HSE06 predicts that near-interface C_Si in SiO2/4H-SiC (polar faces) (4H-SiC(000-1)/a-SiO2, C face, interface 2, 1.3 Å into a-SiO2, site coordinated by 4 O) (remark: one site in one model; a metastable level; involves a charge that breaks a bond of the interface's own; this method missed its lab check) has a transition level above valence band of 4H-SiC (0/-1) of 2.64 eV, a transition level below conduction band of 4H-SiC (0/-1) of 0.49 eV, a transition level above valence band of amorphous SiO2 (0/-1) of 4.94 eV and a transition level below conduction band of amorphous SiO2 (0/-1) of 2.54 eV.